DFT results

Crystal  Space group  System  Method  Result
SrMoO3  Imma  (101) surface, slab: large  learned potential, on a structure that it relaxed and DFT didn't  MLIP adsorption energy of N (MLIP-relaxed structure, no DFT relaxation) -0.43 eV; MLIP adsorption energy of O (MLIP-relaxed structure, no DFT relaxation) -1.01 eV; E_ads(N) − E_ads(O) from an MLIP (MLIP-relaxed structure, no DFT relaxation) 0.58 eV
MnNi2  Cmmm  (100) surface, slab: large  learned potential, on a structure that it relaxed and DFT didn't  MLIP adsorption energy of N (MLIP-relaxed structure, no DFT relaxation) -0.77 eV